DFT results

bare GaN(10-10), ordered monolayer of the carboxylic acid C19H38O2 (R-COOH → RCOO* + H*, R = octadecyl, H* on a surface anion), 2.43 molecules per nm², 2 per cell by optB88-vdW on rev-vdW-DF2 geometries (remark: not checked against measurements) => reaction energy per molecule (from the uncoated surface and the gas, negative if favourable) -5.45 eV
pristine (10-10) surface of wurtzite ZnO, ordered monolayer of the phosphonic acid C12H24F3O3P (R-PO(OH)2 → RPO3H* + H*, R = 12,12,12-trifluorododecyl, H* on a surface anion), 2.39 molecules/nm², 2 per cell by BEEF-vdW on rev-vdW-DF2 geometries (remark: not checked against measurements; protons moved, so the layer isn't quite the equation's product) => reaction energy per molecule (from the uncoated surface and the gas, negative if favourable) -3.78 eV
uncoated NiAl(110) substrate, ordered monolayer of the phosphonic acid C18H39O3P (R-PO(OH)2 → RPO3* + H2, R = octadecyl), 3.46 molecules/nm², 2 per cell by r2SCAN+rVV10 on rev-vdW-DF2 geometries (remark: not checked against measurements; the molecules pull a cation off the surface, and may etch it) => reaction energy per molecule (from the uncoated surface and the gas, negative if favourable) -4.33 eV
bare tetragonal SrTiO3(001), TiO2-ended, ordered monolayer of the alcohol C12H26O (R-OH → RO* + H*, R = dodecyl, H* on a surface anion), 3.3 molecules/nm², 1 per cell by rev-vdW-DF2 (remark: not checked against measurements) => reaction energy per molecule (from the uncoated surface and the gas, negative if favourable) -2.37 eV, reaction energy per area (from the uncoated surface and the gas, negative if favourable) -7.8 eV/nm²
clean Ta(110) single-crystal surface, ordered monolayer of the phosphonic acid C8H19O3P (R-PO(OH)2 → RPO3* + H2, R = octyl), 5.21 molecules/nm², 2 per cell by r2SCAN+rVV10 on rev-vdW-DF2 geometries (remark: not checked against measurements) => reaction energy per molecule (from the uncoated surface and the gas, negative if favourable) -4.53 eV, work function of the uncoated surface 5.02 eV
clean Rh(111) single-crystal surface, ordered monolayer of the alcohol C8H18O (R-OH → RO* + ½ H2, R = octyl), 4.02 molecules/nm², 1 per cell by rev-vdW-DF2 (remark: not checked against measurements) => reaction energy per molecule (from the uncoated surface and the gas, negative if favourable) -0.95 eV, reaction energy per area (from the uncoated surface and the gas, negative if favourable) -3.8 eV/nm², work function of the uncoated surface 5.46 eV
bare Nb(110), ordered monolayer of the carboxylic acid C13H26O2 (R-COOH → RCOO* + ½ H2, R = dodecyl), 4.34 molecules per nm², 1 per cell by BEEF-vdW on rev-vdW-DF2 geometries (remark: not checked against measurements; a carboxylate has bent over, and binds through its carbon too) => reaction energy per molecule (from the uncoated surface and the gas, negative if favourable) -3.42 eV
clean Pt(111) single-crystal surface, ordered monolayer of the sulfonic acid C4H10O3S (R-SO3H → RSO3* + ½ H2, R = butyl), 3.75 molecules/nm², 1 per cell by rev-vdW-DF2 (remark: not checked against measurements) => reaction energy per molecule (from the uncoated surface and the gas, negative if favourable) -0.72 eV, reaction energy per area (from the uncoated surface and the gas, negative if favourable) -2.7 eV/nm², work function of the uncoated surface 5.99 eV
clean Ni(111) single-crystal surface, ordered monolayer of the phosphonic acid C12H27O3P (R-PO(OH)2 → RPO3H* + ½ H2, R = dodecyl), 3.21 molecules/nm², 1 per cell by BEEF-vdW on rev-vdW-DF2 geometries (remark: not checked against measurements) => reaction energy per molecule (from the uncoated surface and the gas, negative if favourable) -1.79 eV, work function of the uncoated surface 5.28 eV
bare β-Ga2O3(010), ordered monolayer of the phosphonic acid C10H6F17O3P (R-PO(OH)2 → RPO3H* + H*, R = 1H,1H,2H,2H-perfluorodecyl, H* on a surface anion), 2.91 molecules per nm², 2 per cell by rev-vdW-DF2 (remark: not checked against measurements; the uncoated surface has a lower, rebuilt form; protons moved, so the layer isn't quite the equation's product; includes a rearrangement of the surface) => reaction energy per molecule (from the uncoated surface and the gas, negative if favourable) -4.38 eV, reaction energy per area (from the uncoated surface and the gas, negative if favourable) -12.8 eV/nm²
alpha-phase Al2O3 with a clean exposed (0001) plane, ordered monolayer of the carboxylic acid C8H8O2 (R-COOH → RCOO* + H*, R = benzyl, H* on a surface anion), 5.11 molecules/nm², 2 per cell by BEEF-vdW on rev-vdW-DF2 geometries (remark: not checked against measurements; includes a rearrangement of the surface) => reaction energy per molecule (from the uncoated surface and the gas, negative if favourable) -2.13 eV
bare Ru(10-10), ordered monolayer of the thiol C8H18S (R-SH → RS* + ½ H2, R = octyl), 4.36 molecules per nm², 1 per cell by r2SCAN+rVV10 on rev-vdW-DF2 geometries (remark: not checked against measurements) => reaction energy per molecule (from the uncoated surface and the gas, negative if favourable) -3.14 eV, work function of the uncoated surface 4.84 eV
Si(111), with one OH on each top Si atom, ordered monolayer of the silanetriol C8H20O3Si (O-H* + R-Si(OH)3 → O-Si(OH)2R* + H2O, R = octyl), 3.13 molecules/nm², 2 per cell by BEEF-vdW on rev-vdW-DF2 geometries (remark: not checked against measurements; the silanes aren't cross-linked) => reaction energy per molecule (from the uncoated surface and the gas, negative if favourable) -1.20 eV
clean Cu(110) single-crystal surface, ordered monolayer of the amine C8H19N (R-NH2 → RNH2*, R = octyl), 4.46 molecules/nm², 2 per cell by optB88-vdW on rev-vdW-DF2 geometries (remark: not checked against measurements; a thicker slab binds a little more weakly) => reaction energy per molecule (from the uncoated surface and the gas, negative if favourable) -1.64 eV
clean rutile TiO2(110), ordered monolayer of the phosphonic acid C11H26NO3P (R-PO(OH)2 → RPO3H* + H*, R = 11-aminoundecyl, H* on a surface anion), 2.61 molecules/nm², 1 per cell by rev-vdW-DF2 (remark: not checked against measurements; sensitive to the slab's thickness) => reaction energy per molecule (from the uncoated surface and the gas, negative if favourable) -3.48 eV, reaction energy per area (from the uncoated surface and the gas, negative if favourable) -9.1 eV/nm²
clean Ag(111) single-crystal surface, ordered monolayer of the amine C8H19N (R-NH2 → RNH2*, R = octyl), 4.63 molecules/nm², 1 per cell by rev-vdW-DF2 (remark: not checked against measurements) => reaction energy per molecule (from the uncoated surface and the gas, negative if favourable) -1.03 eV, reaction energy per area (from the uncoated surface and the gas, negative if favourable) -4.8 eV/nm², work function of the uncoated surface 4.77 eV
clean monoclinic HfO2(-111), ordered monolayer of the phosphonic acid C6H2F5O3P (R-PO(OH)2 → RPO3H* + H*, R = pentafluorophenyl, H* on a surface anion), 2.29 molecules/nm², 1 per cell by rev-vdW-DF2 (remark: not checked against measurements; protons moved, so the layer isn't quite the equation's product) => reaction energy per molecule (from the uncoated surface and the gas, negative if favourable) -3.93 eV, reaction energy per area (from the uncoated surface and the gas, negative if favourable) -9.0 eV/nm²
clean Ir(111) single-crystal surface, ordered monolayer of the alkyne C10H18 (R-C≡CH → RCC* + ½ H2, R = octyl), 3.93 molecules/nm², 1 per cell by rev-vdW-DF2 (remark: not checked against measurements; a thicker slab probably binds a little more strongly) => reaction energy per molecule (from the uncoated surface and the gas, negative if favourable) -2.30 eV, reaction energy per area (from the uncoated surface and the gas, negative if favourable) -9.0 eV/nm²
clean rutile GeO2(110), ordered monolayer of the phosphonic acid C4H11O3P (R-PO(OH)2 → RPO3H* + H*, R = butyl, H* on a surface anion), 2.8 molecules/nm², 1 per cell by optB88-vdW on rev-vdW-DF2 geometries (remark: not checked against measurements; sensitive to the slab's thickness) => reaction energy per molecule (from the uncoated surface and the gas, negative if favourable) -3.47 eV
clean h-La2O3(0001) surface, ordered monolayer of the thiol C10H5F17S (R-SH → RS* + H*, R = 1H,1H,2H,2H-perfluorodecyl, H* on a surface anion), 2.49 molecules/nm², 1 per cell by optB88-vdW on rev-vdW-DF2 geometries (remark: not checked against measurements; includes a rearrangement of the surface) => reaction energy per molecule (from the uncoated surface and the gas, negative if favourable) -2.21 eV
bare MgO(100), ordered monolayer of the alcohol C18H38O (R-OH → RO* + H*, R = octadecyl, H* on a surface anion), 4.55 molecules per nm², 2 per cell by optB88-vdW on rev-vdW-DF2 geometries (remark: not checked against measurements; protons moved, so the layer isn't quite the equation's product) => reaction energy per molecule (from the uncoated surface and the gas, negative if favourable) -2.96 eV
bare RuAl(110), ordered monolayer of the alkyne C8H6 (R-C≡CH → RCC* + ½ H2, R = phenyl), 3.19 molecules per nm², 2 per cell by optB88-vdW on rev-vdW-DF2 geometries (remark: not checked against measurements; r2SCAN+rVV10's magnetism here may be an artefact) => reaction energy per molecule (from the uncoated surface and the gas, negative if favourable) -2.46 eV
bare AlN(10-10), ordered monolayer of the sulfonic acid C10H5F17O3S (R-SO3H → RSO3* + H*, R = 1H,1H,2H,2H-perfluorodecyl, H* on a surface anion), 2.59 molecules per nm², 2 per cell by BEEF-vdW on rev-vdW-DF2 geometries (remark: not checked against measurements) => reaction energy per molecule (from the uncoated surface and the gas, negative if favourable) -5.44 eV
clean Au(111) single-crystal surface, ordered monolayer of the alkyne C14H26 (R-C≡CH → RCC* + ½ H2, R = dodecyl), 5.49 molecules/nm², 2 per cell by rev-vdW-DF2 (remark: not checked against measurements; without the herringbone reconstruction) => reaction energy per molecule (from the uncoated surface and the gas, negative if favourable) -0.76 eV, reaction energy per area (from the uncoated surface and the gas, negative if favourable) -4.2 eV/nm², work function of the uncoated surface 5.47 eV
uncoated TiN(100) substrate, ordered monolayer of the sulfonic acid C10H5F17O3S (R-SO3H → RSO3* + ½ H2, R = 1H,1H,2H,2H-perfluorodecyl), 3.2 molecules/nm², 2 per cell by optB88-vdW on rev-vdW-DF2 geometries (remark: not checked against measurements) => reaction energy per molecule (from the uncoated surface and the gas, negative if favourable) -4.02 eV
bare Al(111), ordered monolayer of the thiol C18H38S (R-SH → RS* + ½ H2, R = octadecyl), 4.84 molecules per nm², 1 per cell by r2SCAN+rVV10 on rev-vdW-DF2 geometries (remark: not checked against measurements; a thicker slab binds a little more weakly) => reaction energy per molecule (from the uncoated surface and the gas, negative if favourable) -2.53 eV
clean rutile SnO2(110), ordered monolayer of C6H6O (R-OH → RO* + H*, R = phenyl, H* on a surface anion), 2.33 molecules/nm², 1 per cell by optB88-vdW on rev-vdW-DF2 geometries (remark: not checked against measurements; sensitive to the slab's thickness) => reaction energy per molecule (from the uncoated surface and the gas, negative if favourable) -2.41 eV
4H-SiC(0001):OH, with a 1:1 ratio of OH to top-layer Si atoms, ordered monolayer of the aminosilane C15H36N2Si (O-H* + R-SiMe2(NMe2) → O-SiMe2R* + HNMe2, R = 11-aminoundecyl), 2.04 molecules/nm², 1 per cell by BEEF-vdW on rev-vdW-DF2 geometries (remark: not checked against measurements; on the hexagonally stacked one of this polytype's two terraces) => reaction energy per molecule (from the uncoated surface and the gas, negative if favourable) -0.90 eV
bare Ti(0001), ordered monolayer of the thiol C10H5F17S (R-SH → RS* + ½ H2, R = 1H,1H,2H,2H-perfluorodecyl), 2.69 molecules per nm², 1 per cell by r2SCAN+rVV10 on rev-vdW-DF2 geometries (remark: not checked against measurements; r2SCAN+rVV10's magnetism here may be an artefact; without spin, though the layer may be magnetic) => reaction energy per molecule (from the uncoated surface and the gas, negative if favourable) -4.02 eV
clean Co(0001) single-crystal surface, ordered monolayer of the carboxylic acid C11H5F17O2 (R-COOH → RCOO* + ½ H2, R = 1H,1H,2H,2H-perfluorodecyl), 2.72 molecules/nm², 1 per cell by optB88-vdW on rev-vdW-DF2 geometries (remark: not checked against measurements) => reaction energy per molecule (from the uncoated surface and the gas, negative if favourable) -2.06 eV
bare CoSi2(111), ending in a Si-Co-Si trilayer, ordered monolayer of the phosphonic acid C18H39O3P (R-PO(OH)2 → RPO3H* + ½ H2, R = octadecyl), 4.1 molecules per nm², 2 per cell by r2SCAN+rVV10 on rev-vdW-DF2 geometries (remark: not checked against measurements; a proton has passed between the heads, so the equation gives their average form; includes a rearrangement of the surface) => reaction energy per molecule (from the uncoated surface and the gas, negative if favourable) -3.86 eV
bare TiC(100), ordered monolayer of the amine C4H11N (R-NH2 → RNH2*, R = butyl), 4.29 molecules per nm², 2 per cell by r2SCAN+rVV10 on rev-vdW-DF2 geometries (remark: not checked against measurements) => reaction energy per molecule (from the uncoated surface and the gas, negative if favourable) -1.17 eV, work function of the uncoated surface 4.55 eV